PbSnBr2I2 in Pm by rev-vdW-DF2 → V/N 38.2 A^3/atom
Ba3GeSe4 in P4/mmm by DFT-PBEsol → V/N 32.5 A^3/atom
Ga2SeS in P-3m1 by PBE+D3(BJ) → V/N 23.0 A^3/atom
normal spinel magnesium orthostannate by DFT (LDA) → V/N 10.9 A^3/atom